crystal, symmetry, case, method, density of states N(E) averaged over approximately E_F ± 0.4 eV [states/eV per atom]
ordered Hf0.8Zr0.2N, "R-3m, rhombohedral", -, DFT-PBEsol, 0.302
InAl5As6, P-3m1, "neutral F interstitial, 36-atom cell", LAK, 0.168